We ran r2SCAN on hexagonal NiZr$_6$Si$_2$ (P$\bar{6}$2m) and found that its plasma frequency is 3.02 eV, its rms Fermi velocity is 2.67 ×10⁵ m/s, its resistivity times mean free path is 15.3 ×10⁻¹⁶ Ω m², its lowest plasma frequency is 1.94 eV, its highest plasma frequency is 4.46 eV and its resistivity times mean free path along best axis is 7.34 ×10⁻¹⁶ Ω m².
When monoclinic Ni$_3$W$_4$Y$_2$C$_3$ (C2/c) is calculated with r2SCAN, the plasma frequency is 2.36 eV, the rms Fermi velocity is 2.27 ×10⁵ m/s, the resistivity times mean free path is 21.7 ×10⁻¹⁶ Ω m², the lowest plasma frequency is 2.06 eV, the highest plasma frequency is 2.64 eV and the resistivity times mean free path along best axis is 17.8 ×10⁻¹⁶ Ω m².
We ran r2SCAN on tetragonal GaPt$_2$SrSi (P4/nmm) and found that its plasma frequency is 4.23 eV, its rms Fermi velocity is 4.78 ×10⁵ m/s, its resistivity times mean free path is 14.9 ×10⁻¹⁶ Ω m², its lowest plasma frequency is 3.11 eV, its highest plasma frequency is 4.69 eV and its resistivity times mean free path along best axis is 11.8 ×10⁻¹⁶ Ω m².
When Zr4CuInN2 (P-6m2) is calculated with r2SCAN, the plasma frequency is 3.15 eV, the rms Fermi velocity is 3.37 ×10⁵ m/s, the resistivity times mean free path is 18.6 ×10⁻¹⁶ Ω m², the lowest plasma frequency is 2.04 eV, the highest plasma frequency is 3.58 eV and the resistivity times mean free path along best axis is 14.5 ×10⁻¹⁶ Ω m².
We ran r2SCAN on tetragonal YLaB$_{12}$ (P4/mmm) and found that its plasma frequency is 5.81 eV, its rms Fermi velocity is 10.6 ×10⁵ m/s, its resistivity times mean free path is 15.6 ×10⁻¹⁶ Ω m², its lowest plasma frequency is 5.65 eV, its highest plasma frequency is 5.89 eV and its resistivity times mean free path along best axis is 15.2 ×10⁻¹⁶ Ω m².
We ran r2SCAN on tetragonal Ga$_9$In$_2$Ag (P4/mmm) and found that its plasma frequency is 8.10 eV, its rms Fermi velocity is 11.2 ×10⁵ m/s, its resistivity times mean free path is 8.77 ×10⁻¹⁶ Ω m², its lowest plasma frequency is 6.79 eV, its highest plasma frequency is 8.68 eV and its resistivity times mean free path along best axis is 7.82 ×10⁻¹⁶ Ω m².
When orthorhombic Pd$_2$RhFe (Pmmn) is calculated with r2SCAN, the plasma frequency is 4.76 eV, the rms Fermi velocity is 4.30 ×10⁵ m/s, the resistivity times mean free path is 13.2 ×10⁻¹⁶ Ω m², the lowest plasma frequency is 4.65 eV, the highest plasma frequency is 4.84 eV and the resistivity times mean free path along best axis is 12.5 ×10⁻¹⁶ Ω m².
We ran r2SCAN on orthorhombic AuSc$_6$C$_4$ (Cmcm) and found that its plasma frequency is 2.09 eV, its rms Fermi velocity is 2.99 ×10⁵ m/s, its resistivity times mean free path is 41.4 ×10⁻¹⁶ Ω m², its lowest plasma frequency is 0.93 eV, its highest plasma frequency is 3.30 eV and its resistivity times mean free path along best axis is 18.9 ×10⁻¹⁶ Ω m².
We ran r2SCAN on hexagonal SnNiLa$_3$ (P6$_3$/mmc) and found that its plasma frequency is 2.73 eV, its rms Fermi velocity is 2.52 ×10⁵ m/s, its resistivity times mean free path is 18.7 ×10⁻¹⁶ Ω m², its lowest plasma frequency is 2.16 eV, its highest plasma frequency is 3.62 eV and its resistivity times mean free path along best axis is 11.8 ×10⁻¹⁶ Ω m².
When MnPd9Sn2 (P4/mmm) is calculated with r2SCAN, the plasma frequency is 3.43 eV, the rms Fermi velocity is 3.47 ×10⁵ m/s, the resistivity times mean free path is 17.1 ×10⁻¹⁶ Ω m², the lowest plasma frequency is 3.30 eV, the highest plasma frequency is 3.49 eV and the resistivity times mean free path along best axis is 16.9 ×10⁻¹⁶ Ω m².
We ran r2SCAN on cubic CdRuLa$_4$ (F$\bar{4}$3m) and found that its plasma frequency is 1.45 eV, its rms Fermi velocity is 1.52 ×10⁵ m/s and its resistivity times mean free path is 38.5 ×10⁻¹⁶ Ω m².
When Ba3Zn2In2 (C2/m) is calculated with r2SCAN, the plasma frequency is 2.54 eV, the rms Fermi velocity is 4.03 ×10⁵ m/s, the resistivity times mean free path is 32.2 ×10⁻¹⁶ Ω m², the lowest plasma frequency is 1.16 eV, the highest plasma frequency is 3.48 eV and the resistivity times mean free path along best axis is 17.6 ×10⁻¹⁶ Ω m².